Sr3Te2Se (P-3m1), (10-10) facet, outermost layer half a layer of SrSe, subsurface SrTe, from the bulk band edges by r²SCAN+rVV10 -> ionization energy 4.55 eV
Ti3O5 (titanium oxide) (C2/m), (001) facet, outermost layer O, subsurface Ti, from the bulk band edges by r²SCAN+U -> ionization energy 4.98 eV
Cu2NiMn3O8 (copper nickel manganese oxide) (R-3m), (01-12) facet, outermost layer half a layer of Cu, subsurface Mn2O4, from the bulk band edges by HSE06 -> ionization energy 5.39 eV
Cs2RbCo(CN)6 (P21/c), (001) facet, outermost layer half a layer of Cs2N2, subsurface C, from the bulk band edges by HSE06 -> ionization energy 7.66 eV
Ga3AlO6 (P-1), (001) surface, ending in 2 O over GaAl, from the bulk band edges by HSE06 -> ionization energy 9.18 eV
Sr5In2P6 (strontium indium phosphide) (Pbam), (110) facet, outermost layer half a layer of Sr, subsurface In, from the bulk band edges by HSE06 -> ionization energy 3.25 eV
Pb6CdTeO10 (C2221), (110) facet, outermost layer Pb, subsurface half a layer of Pb2O2 and O, from the bulk band edges by r2SCAN -> ionization energy 5.24 eV
FeO (C2/c), (10-1) surface, ending in FeO over FeO, from the bulk band edges by HSE06 -> ionization energy 4.24 eV
CaBiVO5 (Pbca), (010) surface, ending in O over Ca, from the bulk band edges by r2SCAN -> ionization energy 6.36 eV
AgCSO3F3 (R-3), (11-20) facet, outermost layer half a layer of Ag2C2S2, subsurface F, from the bulk band edges by HSE06 -> ionization energy 7.67 eV
NiWO4 (P2/c), (010) surface, ending in 2 O over Ni, from the bulk band edges by HSE06 -> ionization energy 7.58 eV
Si2BAs (I-42d), (101) facet, outermost layer half a layer of Si, subsurface As, from the bulk band edges by r2SCAN -> ionization energy 4.93 eV
Cu2Ga2Se3S (C2), (11-1) surface, ending in CuGaSeS over Cu, from the bulk band edges by HSE06 -> ionization energy 5.70 eV
Föppl-structure Li2O2, (10-11) facet, outermost layer half a layer of Li, subsurface Li and O, from the bulk band edges by r2SCAN -> ionization energy 3.59 eV
Ba3In4O9 (barium indium oxide) (R32), (01-12) facet, outermost layer BaO, subsurface O, from the bulk band edges by r2SCAN -> ionization energy 4.34 eV
Ag3InAl2Se6 (I-4), (110) surface, ending in 3 Se over Ag3In2Al, from the bulk band edges by r²SCAN+rVV10 -> ionization energy 5.87 eV
Rb2S5 (rubidium sulfide) (P212121), (001) facet, outermost layer S, subsurface RbS, from the bulk band edges by r²SCAN+rVV10 -> ionization energy 4.75 eV
BaY2PtO5 (barium yttrium platinum oxide) (P4/mbm), (101) facet, outermost layer Y, subsurface O, from the bulk band edges by HSE06 -> ionization energy 4.93 eV
SrRuTaO6 (P312), (10-11) surface, ending in 2 O over Ta, from the bulk band edges by HSE06 -> ionization energy 7.62 eV
Be2Ge2AsP3 (C2), (001) surface, ending in half a plane of As over Be, from the bulk band edges by HSE06 -> ionization energy 5.04 eV
Bi3O2Se3 (I4/mmm), (101) facet, outermost layer Bi, subsurface O, Se and Bi, from the bulk band edges by r²SCAN+rVV10 -> ionization energy 4.55 eV
V2O5 (C2/m), (311) surface, ending in O over V and O, from the bulk band edges by HSE06 -> ionization energy 9.40 eV
MgTe (magnesium telluride) (P42/mnm), (100) facet, outermost layer Mg, subsurface Te, from the bulk band edges by HSE06 -> ionization energy 6.65 eV
IrAsS4 (C2/m), (100) surface, ending in S over S and IrAs, from the bulk band edges by r²SCAN+rVV10 -> ionization energy 6.01 eV
CoCrF5 (Immm), (010) surface, ending in F over CoCrF3, from the bulk band edges by r²SCAN+U -> ionization energy 7.34 eV
SrCa3IrO6 (C2), (110) surface, ending in O over 2 Ca, O and Ca, from the bulk band edges by HSE06 -> ionization energy 3.59 eV
MgCdTe2 (magnesium cadmium telluride) (I-42d), (102) facet, outermost layer MgCdTe2, subsurface MgCdTe2, from the bulk band edges by HSE06 -> ionization energy 6.09 eV
RbMnF4·H2O (C2/c), (101) surface, ending in H (out of FH) over Rb, F (out of FH) and O, from the bulk band edges by HSE06 -> ionization energy 6.45 eV
Ca6ZrSe8 (calcium zirconium selenide) (Fm-3m), (210) facet, outermost layer Se, subsurface 2 Ca (out of Ca4Se2), Se, ZrSe2 (out of Ca2ZrSe2) and Se, from the bulk band edges by HSE06 -> ionization energy 5.60 eV
CaZn(CO3)2 (R-3), (10-14) facet, outermost layer O, subsurface O and C, from the bulk band edges by HSE06 -> ionization energy 7.72 eV
AgPtAsS2 (Cmc21), (001) facet, outermost layer S, subsurface S and AgPt, from the bulk band edges by HSE06 -> ionization energy 6.12 eV
SrAg2S2 (strontium silver sulfide) (P-3m1), (10-11) facet, outermost layer Ag, subsurface S, from the bulk band edges by HSE06 -> ionization energy 5.10 eV